TaNb4C5 in Immm by a learned potential -> energy of the lowest competing structure found in a search relative to this crystal (both relaxed with a machine-learning potential, not DFT) 0.0 meV per atom
Nb3Se2 in I4/mmm by a learned potential -> energy of the lowest competing structure found in a search relative to this crystal (both relaxed with a machine-learning potential, not DFT) 23 meV per atom